crystal; space group; method; result
PrMg2Au4; I4/mmm; r2SCAN+rVV10; cell volume per atom 19.7 A^3/atom
Sr3MnN3; P63/m; r2SCAN; ΔEf -0.88 eV/atom
Re3SbS3; R-3; r2SCAN; cell volume per atom 19.5 A^3/atom
Ba3Ti2Tc2O11; Cmm2; r2SCAN+U; cell volume per atom 12.8 A^3/atom